Simulation summary

formula & space group & case & theory & result \\
\hline
BeZn4Se3Te2 (100) surface & Imm2 & 6.1 Å film & r2SCAN & surface energy 0.4 J/m2 \\
PuI3 (plutonium(III) iodide) & Cmcm & atomically thin sheet, 1 layer & r2SCAN+D3(BJ) & ionization energy 5.6 eV \\